First-principles data

Calculations on a neutral fluorine vacancy (V_F) in TlPdF3 in No. 221 (40 atoms/cell) with GGA-PBEsol yield an electronic density of states near the Fermi level (within about 0.4 eV) of 0.288 states/eV per atom.
With EV93, we obtain for nickel incorporated on the chromium sublattice (Ni_Cr) in CrTiWN3 in No. 156 (1 of 4 replaced) an electronic density of states near the Fermi level (within about 0.4 eV) of 0.480 states/eV per atom.
Calculations on F substituting for C (next to 6 Zr) in HfZr3Al2C2 in P3m1 (1 in 8) with HSE yield an electronic density of states near the Fermi level (within about 0.4 eV) of 0.325 states/eV per atom.
Calculations on Ag21Al2Sn in Immm with SOGGA yield an electronic density of states near the Fermi level (within about 0.4 eV) of 0.262 states/eV per atom.
Calculations on silicon incorporated on the aluminum sublattice (Si_Al) (site 8 of 15) in Co4Al13 in No. 58 (1 of 78 replaced) with HISS yield an electronic density of states near the Fermi level (within about 0.4 eV) of 0.217 states/eV per atom.
Calculations on SrPd2SiAs in I4mm with HSE yield an electronic density of states near the Fermi level (within about 0.4 eV) of 0.369 states/eV per atom.
With r²SCAN+rVV10, we obtain for a neutral Si-on-Ga antisite in Y3NiGa3Si2 in P31m (27-atom cell) an electronic density of states near the Fermi level (within about 0.4 eV) of 0.413 states/eV per atom.
With v2-sregTM, we obtain for RuRh6Pd in No. 123 an electronic density of states near the Fermi level (within about 0.4 eV) of 1.251 states/eV per atom.
With GGA-PBEsol, we obtain for Hf substituting for Nb in Ti3NbGe8 in C222 (1 in 4) an electronic density of states near the Fermi level (within about 0.4 eV) of 0.321 states/eV per atom.
Calculations on cobalt incorporated on the ruthenium sublattice (Co_Ru) in Ru2PtGa3 in No. 123 (1 of 8 replaced) with r²SCAN yield an electronic density of states near the Fermi level (within about 0.4 eV) of 0.365 states/eV per atom.
Calculations on Au3Cd5 in No. 15 with GGA-PBEsol yield an electronic density of states near the Fermi level (within about 0.4 eV) of 0.213 states/eV per atom.
Calculations on CsTe2O6 in No. 227 with HSE12+SOC yield an electronic density of states near the Fermi level (within about 0.4 eV) of 0.041 states/eV per atom.
Calculations on Ga substituting for Ge in Y2CdGe2 in P4/mbm (1 in 12) with GGA-PBEsol yield an electronic density of states near the Fermi level (within about 0.4 eV) of 0.357 states/eV per atom.
With r²SCAN, we obtain for Hf3TiN in No. 221 an electronic density of states near the Fermi level (within about 0.4 eV) of 0.861 states/eV per atom, a G_VRH of 92.05 GPa, a Young's modulus E in the Hill approximation of 230.8 GPa, an elastic stiffness coefficient c11 of 263.7 GPa, an elastic stiffness coefficient c12 of 102.5 GPa and an elastic stiffness coefficient c44 of 100.6 GPa.
With GGA-PBEsol, we obtain for Ag substituting for Au (5-fold site) in La2IrAu3Ga4 in C222 (1 in 9) an electronic density of states near the Fermi level (within about 0.4 eV) of 0.579 states/eV per atom.
With GGA-PBEsol, we obtain for HfTiNb4Ga6 in C2/m an electronic density of states near the Fermi level (within about 0.4 eV) of 0.476 states/eV per atom, a G_VRH of 52.14 GPa, a Young's modulus E in the Hill approximation of 140.0 GPa, a maximum phonon frequency at Γ (simulation cell) of 269.5 1/cm, an excess enthalpy over a mechanical mixture of Cmmm TiNb2Ga3 and Cmmm HfNb2Ga3 of 6.490 meV atom⁻¹ and a ν (Hill average) of 0.342.